## dissociative ionization of gaseous Mo(CO)(PH3) to Mo(CO)⁺ + PH3 + 2e⁻ by electron impact
CCSD(T)//ωB97X-D3(BJ) results
remark: not checked against measurements; some of this molecule's thresholds have a large triples correction; a ground state's spin is unsure; the neutral has a lower form
thermochemical threshold energy at 0 K: 7.46 eV

## α-cristobalite SiO2(101) with 4.9 single silanols per nm², N atom (in C6H16MoN3; bonded to H and Mo; accepting an H bond from O) of the adsorbed product of the step O-Mo(NtBu)2(NMe2)* → O-Mo(NtBu)(NMe2)(NH)* + Me2C=CH2 (earlier: Mo(NtBu)2(NMe2)2 binds at O-H and loses NMe2 as HNMe2), coverage 0.61 per nm²
HSE06 ΔSCF on r2SCAN+rVV10 geometries results
remark: its lab check passed, but had no case like this; the product may have lower forms
core-level N 1s binding energy (from the vacuum level of the adsorbate-free surface, calibrated to one measured line): 402.96 eV

## heavily Si-doped GaN (P6₃mc) at a doping level of 6.1×10²⁰ cm⁻³ (1.39% of Ga replaced), periodic neutral impurities, r2SCAN lattice of the undoped host, spin-orbit coupling neglected
LAK on r2SCAN geometries results
remark: the same calculation in HSE06 missed its lab check
calculated change in the band gap (undoped host with as many electrons in jellium): -0.010 eV
rise of the absorption edge (undoped host with as many electrons in jellium): 1.041 eV
optical effective mass (undoped host with as many electrons in jellium): 0.373 m_e
unscreened plasma energy (undoped host with as many electrons in jellium): 1.50 eV

## dissociation of adsorbed cyclo[C(CC)CHCHCCHCH] into cyclo[C(CC)CCHCCHCH]* and H* on Ru(10-11)
optB88-vdW//rev-vdW-DF2 results
remark: the same calculation in rev-vdW-DF2 missed its lab check
activation barrier from the adsorbed reactant: 0.83 eV

## interstitial C near the interface of SiO2 on the polar faces of 4H-SiC, 2.2 Å into the amorphous SiO2 from interface 2, the C face, (000-1), of 4H-SiC against SiO2, bonded to 2 O + 1 Si at charge +2, bonded to 1 O + 2 Si at charge -2
hybrid DFT (HSE06) results
remark: one site in one model; a metastable level; includes a wider rearrangement of the stack; this method missed its lab check
vertical level above valence band of 4H-SiC (charge +1 to 0): 1.56 eV
relaxation energy after the vertical transition (charge +1 to 0): 0.87 eV
vertical level above valence band of 4H-SiC (charge 0 to +1): 0.10 eV
relaxation energy after the vertical transition (charge 0 to +1): 0.59 eV
mass-weighted displacement ΔQ between the charge states (+1/0): 1.2 amu^½ Å

## clean Mo(110), reaction MoO2Cl2 → MoO2Cl* + Cl* at a full inhibitor layer of butyl(dimethylamino)dimethylsilane (bound by SiMe2(nBu)(NMe2) → SiC8H20N* + ½ H2; 2.0 per nm²), 1.54 nm² periodic slab, gas held at 10 Pa
transition-state theory on r2SCAN+rVV10 results
remark: not checked against measurements; an upper limit; the adsorbed precursor is ionized, so this holds only at about one per cell; the inhibitors move aside, over an unknown barrier; with estimated vibrations
log10 of the net rate per site in s⁻¹, ignoring competing reactions (250 °C): 4.2
log10 of the net rate per site in s⁻¹, ignoring competing reactions (400 °C): 4.2
log10 of the net rate per site in s⁻¹, ignoring competing reactions (550 °C): 4.1

## tetragonal (P42/nmc) phase of Hf0.5Zr0.5O2 doped with Lu on 6.25% of cation sites, with 1.56% of the O sites vacant for charge compensation, stress-free, Hf15Zr15Lu2O63 SQS supercell, one configuration
hybrid DFT (HSE06) results
remark: not checked against measurements
shortest edge of the pseudocubic cell: 5.079 Å
middle edge of the pseudocubic cell: 5.084 Å
longest edge of the pseudocubic cell: 5.170 Å

## holes self-trapped as a peroxide in the +2 charge state in amorphous gallium zinc oxide (Ga:Zn atomic ratio 1:2), on atoms no more than a few Å from an O site at the VB top that originally had one Ga–O bond of 1.82 Å and Zn–O bonds of 1.90 and 1.92 Å
DFT (r2SCAN) results
remark: a learned potential made the glass; not checked against measurements, and a related check on crystals missed; one site in one model; the holes would rather be in the valence band
transition level below conduction band (+2/0): 1.67 eV
transition level above valence band (+2/0): -0.11 eV